r²SCAN predicts that an O vacancy near the interface of amorphous ZrO2 on amorphous Al2O3 (0.0 Å into the amorphous Al2O3 from interface 1, at a site bonded to 2 Al + 1 Zr) (remark: one site in one model; the glass itself may hold the carrier; not converged with the cell's size; an unsure charge correction; the same calculation in HSE06 missed its lab check) has a +1/0 CTL referenced to the VBM of amorphous ZrO₂ of 3.98 eV. HSE06 predicts that missing O atom near the interface of amorphous ZrO₂ with amorphous SiO₂ (a-ZrO₂ side of interface 1, d = 0.3 Å) (remark: one site in one model; the glass itself may hold the carrier; this method missed its lab check) has a 0/-1 CTL referenced to the VBM of amorphous ZrO₂ of 4.71 eV and a -1/-2 CTL referenced to the VBM of amorphous ZrO₂ of 4.77 eV.